[HISS] an O vacancy holding one H in amorphous In-Sn-Zn oxide (In:Sn:Zn = 3:1:2) (remark: a learned potential made the glass; not checked against measurements): standard deviation over sites of the reaction energy per H of filling the vacancy from H2 gas (charge 0 when empty and +1 when filled, Fermi level at the conduction band minimum) = 0.40 eV, standard deviation over sites of the reaction energy per H of filling the vacancy from H2 gas (charge +2 when empty and +1 when filled, Fermi level at the conduction band minimum) = 0.37 eV
[DD-PBE0] O-site H (H_O) in a low-density amorphous InGaZnO4 model (4.75 g/cm³) (remark: a learned potential made the glass; not checked against measurements): standard deviation over sites of the reaction energy per H of filling the vacancy from H2 gas (charge 0 when empty and +1 when filled, Fermi level at the conduction band minimum) = 0.50 eV, standard deviation over sites of the reaction energy per H of filling the vacancy from H2 gas (charge +2 when empty and +1 when filled, Fermi level at the conduction band minimum) = 0.48 eV
[DD-PBE0] O vacancy binding two H atoms in amorphous In-Ga-O (In:Ga = 1:2) (remark: a learned potential made the glass; not checked against measurements): standard deviation over sites of the reaction energy per H of filling the vacancy from H2 gas (charge 0 when empty and 0 when filled, Fermi level at the conduction band minimum) = 0.15 eV, standard deviation over sites of the reaction energy per H of filling the vacancy from H2 gas (charge +2 when empty and 0 when filled, Fermi level at the conduction band minimum) = 0.50 eV
[DD-PBE0] H at an O vacancy site in amorphous In Zn oxide with In and Zn in the atomic ratio 1:5 (remark: a learned potential made the glass; not checked against measurements): standard deviation over sites of the reaction energy per H of filling the vacancy from H2 gas (charge 0 when empty and +1 when filled, Fermi level at the conduction band minimum) = 0.32 eV, standard deviation over sites of the reaction energy per H of filling the vacancy from H2 gas (charge +2 when empty and +1 when filled, Fermi level at the conduction band minimum) = 0.44 eV
[HISS] V_O containing one H in amorphous In_3Ga_2Zn_1O_x (remark: a learned potential made the glass; not checked against measurements): standard deviation over sites of the reaction energy per H of filling the vacancy from H2 gas (charge 0 when empty and +1 when filled, Fermi level at the conduction band minimum) = 0.39 eV, standard deviation over sites of the reaction energy per H of filling the vacancy from H2 gas (charge +2 when empty and +1 when filled, Fermi level at the conduction band minimum) = 0.35 eV
[DD-PBE0] O vacancy binding two H atoms in amorphous In-Ga-O (In:Ga = 1:5) (remark: a learned potential made the glass; not checked against measurements): standard deviation over sites of the reaction energy per H of filling the vacancy from H2 gas (charge 0 when empty and 0 when filled, Fermi level at the conduction band minimum) = 0.09 eV, standard deviation over sites of the reaction energy per H of filling the vacancy from H2 gas (charge +2 when empty and 0 when filled, Fermi level at the conduction band minimum) = 0.41 eV